Computed values

r²SCAN+U predicts that ZnNiF4 (C2/c) has a mean electron mass of 0.49 m_e.
r2SCAN meta-GGA gives NaLiP2O6 (C2/c) a mean electron mass of 0.55 m_e.
r²SCAN+rVV10 gives Cs2Pb2TeSe2 (C2/m) a mean electron mass of 0.44 m_e.
r²SCAN+rVV10 predicts that Ba2EuCl7 (P21/c) has a mean electron mass of 12.00 m_e.
r²SCAN+rVV10 gives K6RaBr8 (Fm-3m) a mean electron mass of 0.39 m_e.
r2SCAN meta-GGA gives ThCoBi (F-43m) a mean electron mass of 0.48 m_e.
r2SCAN meta-GGA predicts that BaBiGaO4 (P21/m) has a mean electron mass of 1.00 m_e.
r²SCAN+rVV10 predicts that ReO3F (P2/c) has a mean electron mass of 4.20 m_e.
r²SCAN+rVV10 gives KAu2AsS4 (I222) a mean electron mass of 1.20 m_e.
r2SCAN meta-GGA predicts that NaGa(CO3)2 (R-3) has a mean electron mass of 0.92 m_e.
r²SCAN+rVV10 gives BaCaCdBi2 (Cmc21) a mean electron mass of 0.22 m_e.
r²SCAN+rVV10 gives Sr3CdBr6Cl2 (C2/m) a mean electron mass of 0.51 m_e.
r²SCAN+rVV10 gives Cs3ScNp2Te6 (C2/m) a mean electron mass of 0.50 m_e.
r²SCAN+rVV10 predicts that grumiplucite (Bi2HgS4) has a mean electron mass of 0.29 m_e.
r²SCAN+rVV10 predicts that Ba2TbInSe5 (Cmc21) has a mean electron mass of 0.27 m_e.
r2SCAN meta-GGA predicts that NaAlF4 (Cmcm) has a mean electron mass of 0.59 m_e.